We ran DD-r²SCAN on interstitial H next to interstitial O in beta-Si3N4 [P63/m] (in its lowest form at each charge) (remark: not checked against measurements) and found that its relaxation volume (charge +1, Fermi level at the valence band top) is 3.3 Å³, its relaxation volume (charge +1, Fermi level at the conduction band bottom) is 5.5 Å³, its slope of the formation energy with tensile biaxial strain in the (001) plane (charge +1, Fermi level at the valence band top) is -114 meV/%, its slope of the formation energy with tensile strain under uniaxial stress along [100] (charge +1, Fermi level at the valence band top, minimum over orientations) is -74 meV/% and its slope of the formation energy with tensile strain under uniaxial stress along [100] (charge +1, Fermi level at the valence band top, maximum over orientations) is -2 meV/%.